amorphous gallium zinc oxide with an atomic Ga:Zn ratio of 5:1, Ga atom (neighbours O at 1.79, 1.82, 1.89 and 1.90 Å; nearest metal Ga at 2.89 Å; 4.72 Å from the defect) at an O vacancy (charge +1; the missing O was bonded to 3 Ga; nearest metals Ga at 1.6 Å, Ga at 2.7 Å, Ga at 2.8 Å, Ga at 3.1 Å and Ga at 3.4 Å) by HSE06 on r²SCAN geometries (remark: not checked against measurements; a learned potential made the glass; this method's Ga and In couplings were 30 to 70% too small in two measured radicals; the isotropic part lacks core polarization; this form is never the stable one in HSE06) -> a_iso for ⁶⁹Ga 19.4 MHz, smallest-magnitude principal value of the ⁶⁹Ga hyperfine tensor 18.7 MHz, intermediate-magnitude ⁶⁹Ga A-tensor principal component 18.9 MHz, largest-magnitude principal component of the gallium-69 hyperfine interaction 20.7 MHz
a-InGaZnO4 obtained at a quenching rate of 3 K ps⁻¹, Ga atom (neighbours O at 1.80, 1.82, 1.84 and 1.93 Å; nearest metal In at 2.98 Å; 2.61 Å from the defect) at interstitial H (charge 0; as H on metal; nearest metals Zn at 1.8 Å, Ga at 2.1 Å, Ga at 2.4 Å, Ga at 2.6 Å and Ga at 3.3 Å) by LAK on r²SCAN geometries (remark: a learned potential made the glass; the structure isn't a minimum in HSE06; the isotropic part lacks core polarization; this form is never the stable one in HSE06) -> a_iso for ⁶⁹Ga -24.4 MHz, smallest-magnitude principal value of the ⁶⁹Ga hyperfine tensor -23.6 MHz, intermediate-magnitude ⁶⁹Ga A-tensor principal component -24.3 MHz, largest-magnitude principal component of the gallium-69 hyperfine interaction -25.3 MHz
a-InGaZnO (In:Ga:Zn = 1:4:1), Ga atom (neighbours O at 1.86, 1.92, 1.95, 1.99 and 2.02 Å; nearest metal Ga at 2.83 Å; 2.03 Å from the defect) at an O vacancy (charge +1; the missing O was bonded to 3 Ga; nearest metals Ga at 1.7 Å, Ga at 2.0 Å, Ga at 2.1 Å, Ga at 2.8 Å and Ga at 3.4 Å) by HSE06 on r²SCAN geometries (remark: not checked against measurements; a learned potential made the glass; this method's Ga and In couplings were 30 to 70% too small in two measured radicals; the isotropic part lacks core polarization; this form is never the stable one in HSE06) -> a_iso for ⁶⁹Ga 82.0 MHz, smallest-magnitude principal value of the ⁶⁹Ga hyperfine tensor 73.0 MHz, intermediate-magnitude ⁶⁹Ga A-tensor principal component 74.0 MHz, largest-magnitude principal component of the gallium-69 hyperfine interaction 100 MHz
a-InGaZnO (In:Ga:Zn = 1:2:1), Ga atom (neighbours O at 1.88, 1.89 and 1.91 Å; nearest metal Zn at 2.82 Å; 1.59 Å from the defect) with the most spin in its sphere at an O vacancy (charge +1; the missing O was bonded to 1 In and 2 Ga; nearest metals Ga at 1.6 Å, Ga at 2.8 Å, In at 2.8 Å, In at 2.9 Å and Zn at 3.2 Å) by r2SCAN (remark: not checked against measurements; a learned potential made the glass; this method's Ga and In couplings were 30 to 70% too small in two measured radicals; the isotropic part lacks core polarization; this form is never the stable one in HSE06) -> a_iso for ⁶⁹Ga 3179 MHz, smallest-magnitude principal value of the ⁶⁹Ga hyperfine tensor 3101 MHz, intermediate-magnitude ⁶⁹Ga A-tensor principal component 3103 MHz, largest-magnitude principal component of the gallium-69 hyperfine interaction 3334 MHz
amorphous Ga-Zn oxide (Ga:Zn = 1:1), Ga atom (neighbours O at 1.83, 1.83 and 1.86 Å; nearest metal Ga at 2.83 Å; 4.89 Å from the defect) with the most spin in its sphere at an O vacancy holding one H (charge 0; as H on metal; the missing O was bonded to 2 Ga and 1 Zn; nearest metals Zn at 1.9 Å, Ga at 1.9 Å, Ga at 2.3 Å, Zn at 3.3 Å and Ga at 3.3 Å) by LAK on r²SCAN geometries (remark: not checked against measurements; a learned potential made the glass; the isotropic part lacks core polarization; this form is never the stable one in HSE06) -> a_iso for ⁶⁹Ga 1032 MHz, smallest-magnitude principal value of the ⁶⁹Ga hyperfine tensor 963 MHz, intermediate-magnitude ⁶⁹Ga A-tensor principal component 966 MHz, largest-magnitude principal component of the gallium-69 hyperfine interaction 1167 MHz
amorphous Ga2O3, Ga atom (neighbours O at 1.82, 1.83, 1.84 and 1.96 Å; nearest metal Ga at 2.79 Å; 2.94 Å from the defect) at interstitial H (charge 0; as unbonded H; nearest metals Ga at 2.4 Å, Ga at 2.7 Å, Ga at 2.8 Å, Ga at 2.9 Å and Ga at 3.0 Å) by HSE06 on r²SCAN geometries (remark: a learned potential made the glass; this method's Ga and In couplings were 30 to 70% too small in two measured radicals; the isotropic part lacks core polarization; this form is never the stable one in HSE06) -> a_iso for ⁶⁹Ga -12.9 MHz, smallest-magnitude principal value of the ⁶⁹Ga hyperfine tensor -12.6 MHz, intermediate-magnitude ⁶⁹Ga A-tensor principal component -13.0 MHz, largest-magnitude principal component of the gallium-69 hyperfine interaction -13.1 MHz
amorphous Ga-Zn oxide (Ga:Zn = 2:1), Ga atom (neighbours O at 1.84, 1.86, 1.94 and 2.13 Å; nearest metal Zn at 2.52 Å; 2.67 Å from the defect) at an O vacancy holding one H (charge 0; as H on metal; the missing O was bonded to 3 Ga; nearest metals Ga at 1.5 Å, Ga at 2.0 Å, Ga at 2.7 Å, Zn at 2.8 Å and Zn at 3.4 Å) by HSE06 on r²SCAN geometries (remark: not checked against measurements; a learned potential made the glass; this method's Ga and In couplings were 30 to 70% too small in two measured radicals; the isotropic part lacks core polarization; this form is never the stable one in HSE06) -> a_iso for ⁶⁹Ga 1151 MHz, smallest-magnitude principal value of the ⁶⁹Ga hyperfine tensor 1103 MHz, intermediate-magnitude ⁶⁹Ga A-tensor principal component 1104 MHz, largest-magnitude principal component of the gallium-69 hyperfine interaction 1248 MHz
a-InGaZnO (In:Ga:Zn = 1:1:2), Ga atom (neighbours O at 1.81, 1.82 and 1.85 Å; nearest metal Zn at 3.08 Å; 2.2 Å from the defect) at an O vacancy (charge +1; the missing O was bonded to 2 Ga and 1 Zn; nearest metals Ga at 1.7 Å, Ga at 2.2 Å, Ga at 3.1 Å, Zn at 3.3 Å and Zn at 3.4 Å) by LAK on r²SCAN geometries (remark: not checked against measurements; a learned potential made the glass; the isotropic part lacks core polarization; this form is never the stable one in HSE06) -> a_iso for ⁶⁹Ga 625 MHz, smallest-magnitude principal value of the ⁶⁹Ga hyperfine tensor 584 MHz, intermediate-magnitude ⁶⁹Ga A-tensor principal component 586 MHz, largest-magnitude principal component of the gallium-69 hyperfine interaction 705 MHz
amorphous indium gallium oxide with an atomic In:Ga ratio of 1:5, Ga atom (neighbours O at 1.90, 1.90, 1.97, 1.99 and 2.02 Å; nearest metal Ga at 2.88 Å; 5.86 Å from the defect) at an O vacancy holding one H (charge 0; as H on metal; the missing O was bonded to 3 Ga; nearest metals Ga at 1.7 Å, Ga at 1.9 Å, Ga at 2.2 Å, In at 3.1 Å and Ga at 3.4 Å) by HSE06 on r²SCAN geometries (remark: not checked against measurements; a learned potential made the glass; this method's Ga and In couplings were 30 to 70% too small in two measured radicals; the isotropic part lacks core polarization; this form is never the stable one in HSE06) -> a_iso for ⁶⁹Ga 152 MHz, smallest-magnitude principal value of the ⁶⁹Ga hyperfine tensor 147 MHz, intermediate-magnitude ⁶⁹Ga A-tensor principal component 147 MHz, largest-magnitude principal component of the gallium-69 hyperfine interaction 163 MHz
a-InGaZnO (In:Ga:Zn = 5:1:3), Ga atom (neighbours O at 1.80, 1.83 and 1.90 Å; H at 1.68 Å; nearest metal Zn at 3.16 Å; 1.68 Å from the defect) at an O vacancy holding one H (charge 0; as H on metal; the missing O was bonded to 2 In, 1 Ga and 1 Zn; nearest metals Ga at 2.0 Å, In at 2.1 Å, In at 2.2 Å, Zn at 2.4 Å and In at 3.4 Å) by LAK on r²SCAN geometries (remark: not checked against measurements; a learned potential made the glass; the isotropic part lacks core polarization; this form is never the stable one in HSE06) -> a_iso for ⁶⁹Ga 97.0 MHz, smallest-magnitude principal value of the ⁶⁹Ga hyperfine tensor 86.0 MHz, intermediate-magnitude ⁶⁹Ga A-tensor principal component 87.0 MHz, largest-magnitude principal component of the gallium-69 hyperfine interaction 117 MHz
amorphous indium gallium oxide with an atomic In:Ga ratio of 1:1, Ga atom (neighbours O at 1.85, 1.86 and 1.87 Å; nearest metal In at 3.02 Å; 1.77 Å from the defect) with the most spin in its sphere at an O vacancy holding one H (charge 0; as H on metal; the missing O was bonded to 3 Ga; nearest metals Ga at 1.8 Å, In at 2.0 Å, Ga at 2.7 Å, Ga at 3.3 Å and Ga at 3.4 Å) by HSE06 on r²SCAN geometries (remark: not checked against measurements; a learned potential made the glass; this method's Ga and In couplings were 30 to 70% too small in two measured radicals; the isotropic part lacks core polarization; this form is never the stable one in HSE06) -> a_iso for ⁶⁹Ga 1485 MHz, smallest-magnitude principal value of the ⁶⁹Ga hyperfine tensor 1415 MHz, intermediate-magnitude ⁶⁹Ga A-tensor principal component 1417 MHz, largest-magnitude principal component of the gallium-69 hyperfine interaction 1623 MHz
amorphous indium gallium oxide with an atomic In:Ga ratio of 1:2, Ga atom (neighbours O at 1.83, 1.91, 1.99, 2.02 and 2.11 Å; nearest metal Ga at 2.98 Å; 2.09 Å from the defect) at an O vacancy (charge +1; the missing O was bonded to 1 In and 3 Ga; nearest metals In at 2.0 Å, Ga at 2.1 Å, Ga at 2.2 Å, Ga at 2.4 Å and Ga at 3.1 Å) by r2SCAN (remark: not checked against measurements; a learned potential made the glass; this method's Ga and In couplings were 30 to 70% too small in two measured radicals; the isotropic part lacks core polarization; this form is never the stable one in HSE06) -> a_iso for ⁶⁹Ga 203 MHz, smallest-magnitude principal value of the ⁶⁹Ga hyperfine tensor 195 MHz, intermediate-magnitude ⁶⁹Ga A-tensor principal component 196 MHz, largest-magnitude principal component of the gallium-69 hyperfine interaction 217 MHz
amorphous gallium zinc oxide with an atomic Ga:Zn ratio of 1:2, Ga atom (neighbours O at 1.81, 1.81 and 1.92 Å; nearest metal Zn at 2.55 Å; 3.02 Å from the defect) with the most spin in its sphere at an O vacancy holding one H (charge 0; as H on metal; the missing O was bonded to 2 Ga and 1 Zn; nearest metals Zn at 1.6 Å, Ga at 1.8 Å, Zn at 3.0 Å, Ga at 3.0 Å and Zn at 3.4 Å) by HSE06 on r²SCAN geometries (remark: not checked against measurements; a learned potential made the glass; this method's Ga and In couplings were 30 to 70% too small in two measured radicals; the isotropic part lacks core polarization; this form is never the stable one in HSE06) -> a_iso for ⁶⁹Ga 1173 MHz, smallest-magnitude principal value of the ⁶⁹Ga hyperfine tensor 1097 MHz, intermediate-magnitude ⁶⁹Ga A-tensor principal component 1104 MHz, largest-magnitude principal component of the gallium-69 hyperfine interaction 1319 MHz
amorphous gallium zinc oxide with an atomic Ga:Zn ratio of 1:5, Ga atom (neighbours O at 1.80, 1.83 and 1.84 Å; nearest metal Zn at 2.88 Å; 1.89 Å from the defect) at an O vacancy (charge +1; the missing O was bonded to 2 Ga and 1 Zn; nearest metals Ga at 1.6 Å, Ga at 1.9 Å, Zn at 2.2 Å, Zn at 3.0 Å and Zn at 3.4 Å) by LAK on r²SCAN geometries (remark: not checked against measurements; a learned potential made the glass; the structure isn't a minimum in HSE06; the isotropic part lacks core polarization; this form is never the stable one in HSE06) -> a_iso for ⁶⁹Ga 236 MHz, smallest-magnitude principal value of the ⁶⁹Ga hyperfine tensor 201 MHz, intermediate-magnitude ⁶⁹Ga A-tensor principal component 205 MHz, largest-magnitude principal component of the gallium-69 hyperfine interaction 303 MHz
a-InGaZnO (In:Ga:Zn = 1:3:2), metal with the most spin at an O vacancy (charge +1) by LAK on r²SCAN geometries (remark: not checked against measurements; a learned potential made the glass; the isotropic part lacks core polarization; such forms are almost never the stable ones; some sites may ionize in a larger cell) -> isotropic ⁶⁹Ga hyperfine coupling (mean over 25 sites where that is Ga) 1680 MHz, isotropic ⁶⁹Ga hyperfine coupling (lowest of 25 sites where that is Ga) 656 MHz, isotropic ⁶⁹Ga hyperfine coupling (highest of 25 sites where that is Ga) 3053 MHz, scatter (1σ) of the isotropic ⁶⁹Ga hyperfine coupling (over 25 sites where that is Ga) 759 MHz